Calculated properties

## YHf2Al4 (I4/mmm), +0.8% biaxial strain in the (001) plane
r2SCAN results
strain-induced change in total energy: 1.605 meV/atom
average in-plane stress (σxx + σyy)/2 (tensile > 0): 1.645 GPa

## V2Cu (P-3m1)
r2SCAN-L results
D(E) averaged from about 0.2 eV below to about 0.2 eV above EF: 1.249 states/eV per atom

## Sc3Mn2PtGe3 (Amm2), in the ferromagnetic phase
r2SCAN results
D(E) averaged from about 0.2 eV below to about 0.2 eV above EF: 0.471 states/eV per atom
electron spin polarization in an energy window around EF: 4.33 %
largest local magnetic moment (spin contribution): 3.722 μB

## Ba3GeAlSn2 (Imm2)
PBEsol results
remark: without LO-TO splitting
maximum zone-center phonon frequency (no LO-TO splitting): 323 cm^-1

## Mn4Al (I4/m)
PET-OMat-S (machine-learned potential) results
formation energy: -0.14 eV per atom

## CoFeBi2O8 (Cmmm)
LAK results
D(E) averaged from about 0.4 eV below to about 0.4 eV above EF: 0.240 states/eV per atom
electron spin polarization in an energy window around EF: -44.49 %
largest local magnetic moment (spin contribution): 2.726 μB

## SO2 (sulphur dioxide) (Aea2), under an applied pressure of 1.5 GPa
HSE06+D3 results
maximum distance from S to its first-shell neighbors: 1.423 Å
relative volume change: -13.04 %

## Sc3Au4 (I4/mmm), same cell size and shape as Sc3Cu4
HSE03 results
calculated energy band gap: 0.00 eV